According to r2SCAN on r2SCAN+rVV10 geometries, a C atom (bonded to 3 H and Si; one of 3 alike) of intact adsorbed SiHMe3 on O-covered Ir(111) (0.25 ML, fcc sites, 2×2) (coverage 0.98 × 10¹⁴ cm⁻²) (remark: at best metastable, as a reacted form is lower) has a Bader charge of C (ground state) of -0.81 e, a Bader charge of C (with the core hole, counting its charge) of -1.43 e and an adsorbate's gain of Bader electrons with the core hole (which overstates the charge transfer) of 0.33.
At the r2SCAN on r2SCAN+rVV10 geometries level, a C atom (bonded to 2 N, and to Ti of the surface) of intact adsorbed 1,3-dimethylimidazol-2-ylidene on TiN(100) (clean surface) (coverage 0.86 × 10¹⁴ cm⁻²) shows a Bader charge of C (ground state) of 0.74 e.
At the r2SCAN on r2SCAN+rVV10 geometries level, a C atom (in CH3; bonded to 3 H, and to Si of the surface; one of 3 alike) of reacted InMe3 (split into In (on N) and 3 × CH3 (on Si)) on bare β-Si3N4 (0001) surface (coverage 0.67 × 10¹⁴ cm⁻²) (remark: the surface is metastable, as it has a lower form; other products may be lower) shows a Bader charge of C (ground state) of -0.70 e, a Bader charge of C (with the core hole, counting its charge) of -1.41 e and an adsorbate's gain of Bader electrons with the core hole (which overstates the charge transfer) of 0.28.
At the r2SCAN on r2SCAN+rVV10 geometries level, a C atom (in C9H24HfN3; bonded to 3 H and N; one of 3 alike) of the adsorbed product of the step O-H* + Hf(NEtMe)4 → O-Hf(NEtMe)3* + HNEtMe on Si(100)(2×1) with 0.5 ML OH and 0.5 ML H paired on each dimer, with OH confined to one side of the row (coverage 0.85 × 10¹⁴ cm⁻²) (remark: the product may have lower forms) shows a Bader charge of C (ground state) of 0.39 e, a Bader charge of C (with the core hole, counting its charge) of -0.73 e, an adsorbate's gain of Bader electrons with the core hole (which overstates the charge transfer) of 0.12 and a range of the initial-state C 1s shifts over the like atoms (highest less lowest) of 0.06 eV.
According to r2SCAN on r2SCAN+rVV10 geometries, a C atom (in C6H16N, which has no bond to the surface; bonded to 2 H, N and C; one of 3 alike) of reacted NEt3 (turned into C6H16N (with H from the slab, with no bond to the surface)) on H/Ru(0001) (1 ML, fcc hollow) (coverage 0.99 × 10¹⁴ cm⁻²) (remark: other products may be lower) has a Bader charge of C (ground state) of 0.31 e.
At the r2SCAN on r2SCAN+rVV10 geometries level, a C atom (in C2F3O2; bonded to 2 O and C) of the adsorbed product of the step OH* + CF3COOH → O2CCF3* + H2O on hydroxylated monoclinic HfO2 (-111) facet with 2.3 terminal OH and 2.3 μ-OH groups per nm² (coverage 0.76 × 10¹⁴ cm⁻²) (remark: the product may have lower forms) shows a Bader charge of C (ground state) of 1.77 e.
According to r2SCAN on r2SCAN+rVV10 geometries, a C atom (bonded to 3 H and N; one of 4 alike) of intact adsorbed SiH2(NMe2)2 on clean (010)-oriented NiSi surface (Pnma convention, b shorter than a and c) (coverage 0.89 × 10¹⁴ cm⁻²) (remark: the thin slab distorts; the surface is metastable, as it has a lower form; the hole is probably overscreened in this small cell; a charge-transfer final state, so the main line may lie higher) has a Bader charge of C (with the core hole, counting its charge) of -0.79 e and an adsorbate's gain of Bader electrons with the core hole (which overstates the charge transfer) of 0.55.
According to r2SCAN on r2SCAN+rVV10 geometries, a C atom (in C6H17N2OZr; bonded to 2 H, N and C; one of 2 alike) of the adsorbed product of the step O-Zr(NEtMe)3* + H2O → O-Zr(NEtMe)2(OH)* + HNEtMe (earlier: Zr(NEtMe)4 binds at O-H and loses NEtMe as HNEtMe) on low-cristobalite SiO2 (101) facet terminated by single silanols at 4.9/nm² (coverage 0.61 × 10¹⁴ cm⁻²) (remark: the product may have lower forms) has a Bader charge of C (ground state) of 0.39 e, a Bader charge of C (with the core hole, counting its charge) of -0.73 e, an adsorbate's gain of Bader electrons with the core hole (which overstates the charge transfer) of 0.08 and a range of the initial-state C 1s shifts over the like atoms (highest less lowest) of 0.11 eV.
According to r2SCAN on r2SCAN+rVV10 geometries, a C atom (bonded to O and Co; one of 2 alike) of intact adsorbed CoCp(CO)2 on pristine (0001) facet of α-phase Al2O3 (coverage 0.73 × 10¹⁴ cm⁻²) has a Bader charge of C (ground state) of 0.93 e.
According to r2SCAN on r2SCAN+rVV10 geometries, a C atom (in C2H8NSi; bonded to 3 H and N; one of 2 alike) of reacted SiH3(NMe2) (split into C2H8NSi (on Mo and O) and H (on Mo)) on Mo(110), with half a layer of O in threefold hollows (2×1) (coverage 0.89 per nm²) (remark: other products may be lower) has a Bader charge of C (ground state) of 0.26 e, a Bader charge of C (with the core hole, counting its charge) of -0.82 e and an adsorbate's gain of Bader electrons with the core hole (which overstates the charge transfer) of 0.31.
At the r2SCAN on r2SCAN+rVV10 geometries level, a C atom (bonded to H and 2 C, and to W of the surface; C-C 1.45 to 1.46 Å, C-surface W 2.19 Å; one of 2 alike) of intact adsorbed pyridine on bare W(110) (coverage 0.88 per nm²) shows a Bader charge of C (ground state) of -0.21 e, a Bader charge of C (with the core hole, counting its charge) of -1.26 e and an adsorbate's gain of Bader electrons with the core hole (which overstates the charge transfer) of 0.84.
At the r2SCAN on r2SCAN+rVV10 geometries level, a C atom (bonded to 3 H and O; one of 3 alike) of gaseous trimethoxo(pentamethylcyclopentadienyl)titanium (Ti(C5Me5)(OMe)3) (isolated, in vacuum) shows a Bader charge of C (ground state) of 0.57 e, a Bader charge of C (with the core hole, counting its charge) of -0.53 e and a range of the initial-state C 1s shifts over the like atoms (highest less lowest) of 0.42 eV.